## hexagonal TiNb2MoN4 (titanium niobium molybdenum nitride) (P-6m2, no. 187), V_N^{0} defect (next to 3 Mo and 3 Nb), 32-atom cell, μi = μi(pure element)
SevenNet-0 (machine-learned potential) results
energy of formation: 2.2 eV

## orthorhombic WMoSe2Te2 (Pmn2_1, no. 31)
PET-MAD-S 1.6+D3(BJ) (machine-learned potential) results
remark: without LO-TO splitting
highest optical phonon frequency at Γ: 290 cm-1

## Hf4C3N (Pm-3m)
WC results
remark: doubtful
DOS within ~0.4 eV of EF: 0.179 states/eV per atom

## InVSe4 (P2/m)
DFT (PBE) results
DOS within ~0.2 eV of EF: 0.560 states/eV per atom
spin polarization near the Fermi level: 35.83 %
maximum spin magnetic moment on a single atom: 0.829 Bohr magnetons

## HfZrO4 (P21/m), (010) surface, 3.6 Å film
DFT (PBEsol) results
EA: 2.5 eV

## rhombohedral Al8P3As5 (R3m, no. 160), V_Al^{0} defect (site 8 of 8), 48-atom cell, μi = μi(pure element)
DFT (PBEsol) results
energy of formation: 3.9 eV

## rhombohedral intermetallic Pd2AuCu3Sn6 (R3, no. 146)
DFT (PBEsol) results
ΔEf: -0.3 eV per atom

## HfTa2Ge6 (C222), (001) surface, 20.5 Å film
DFT (PBEsol) results
DOS within ~0.2 eV of EF: 0.480 states/eV per atom

## rhombohedral TiTaC2 (titanium tantalum carbide) (R-3m, no. 166), (11-20) surface plane, 7.7 Å thick film
PET-OMAD-S (machine-learned potential) results
surface energy σ: 3.9 J m-2

## PbSi4Ge5 (I-4m2), C substituting for Ge (site 1 of 3), 1 in 25
DFT (PBE) results
energy of substitution: 1.6 eV

## orthorhombic Co2C (cobalt carbide) (Pnnm, no. 58), (001) surface plane, 5.7 Å thick film
DFT (PBE) results
remark: doubtful: it includes the strain energy of another functional's geometry
surface energy σ: 2.8 J m-2

## triclinic Y2Sc4AlGaN8 (P1, no. 1)
SCAN results
remark: doubtful: it includes the strain energy of another functional's geometry
ΔEf: -1.7 eV per atom

## tetragonal HfZrN2 (hafnium zirconium nitride) (P4/mmm, no. 123), V_Hf^{0} defect, biaxially strained by -0.8% in the (001) plane, cell of 32 atoms
DFT (PBE) results
DOS within ~0.4 eV of EF: 0.285 states/eV per atom

## LaNiBN (P4/nmm), (001) surface, 7.4 Å film
vdW-DF2 results
DOS within ~0.2 eV of EF: 0.549 states/eV per atom

## cubic IrTe2 (iridium telluride) (Pa-3, no. 205), (001) surface plane, 13.1 Å thick film
vdW-DF-cx results
remark: doubtful: it includes the strain energy of another functional's geometry
surface energy σ: 0.8 J m-2

## monoclinic TaNb3N4 (tantalum niobium nitride) (Cm, no. 8), P_N defect (next to 6 Nb), 1/12 substitution
MACE-MPA-0 (machine-learned potential) results
energy of substitution: 2.6 eV